{"formula": "Ag₂Al₇(112̄0) surface", "sg": "P3̄1m", "case": "film thickness 10.2 Å", "xc": "r2SCAN", "mean nearest-neighbor separation [angstrom]": 2.698, "geometric slab thickness excluding atomic radii [angstrom]": 8.842, "closest atom–atom distance [angstrom]": 2.658}
{"formula": "ordered K₀.₅Li₀.₅CuCl₂(010) surface", "sg": "I222", "case": "film thickness 11.0 Å", "xc": "HSE06", "mean nearest-neighbor separation [angstrom]": 2.302, "geometric slab thickness excluding atomic radii [angstrom]": 10.19, "closest atom–atom distance [angstrom]": 2.133}
{"formula": "tetragonal cerium dicarbide(110) surface", "sg": "I4/mmm", "case": "film thickness 10.5 Å", "xc": "r2SCAN", "mean nearest-neighbor separation [angstrom]": 1.704, "geometric slab thickness excluding atomic radii [angstrom]": 8.070, "closest atom–atom distance [angstrom]": 1.291}
{"formula": "D03 Fe₃Ge(110) surface", "case": "film thickness 6.0 Å", "xc": "r2SCAN", "mean nearest-neighbor separation [angstrom]": 2.460, "geometric slab thickness excluding atomic radii [angstrom]": 4.301, "closest atom–atom distance [angstrom]": 2.397}